First-principles data

formula & symmetry & theory & bulk modulus B [GPa] \\
\hline
RuNb$_{2}$Ta$_{2}$ & I4/mmm, #139 & SevenNet-l3i5 (machine-learned potential) & 225 \\
RuRh2Co & R-3m & r²SCAN & 261 \\
La$_{2}$Mg$_{3}$Sr & P4/mmm, #123 & MACE-MPA-0 (machine-learned potential) & 32 \\
CaCuBi & Pnma & GGA-PBEsol & 55 \\
Pt$_{2}$Mo$_{2}$NbSi$_{6}$ & Cm, #8 & GGA-PBEsol & 199 \\
CuBaAs & P$\bar{6}$m2, #187 & GGA-PBEsol & 59 \\
CoPTe & P2$_{1}$/c, #14 & PET-OMat-S (machine-learned potential) & 115 \\
Al$_{2}$MgSe$_{2}$S$_{2}$ & C2, #5 & HSE & 43 \\